First-principles data

ZrN [P63/mmc], (10-10) surface, 8.3 Å film
functional: PBEsol
remark: doubtful: it includes the strain energy of another functional's geometry
surface energy per unit area: 1.75 J m-2

ordered Hf$_{0.5}$Zr$_{0.5}$Se$_{0.5}$S$_{1.5}$, free-standing 2D crystal
functional: HSE06
E$_{vac}$ − E$_{VBM}$: 6.70 eV

Fe3Co [Pmma], (100) surface, 7.9 Å film
functional: PBEsol
electron work function: 4.97 eV

rhombohedral Mo$_2$CB [R$\bar{3}$m], neutral B self-interstitial, 28-atom supercell
functional: LDA
largest displacement magnitude among host-lattice atoms: 0.287 Å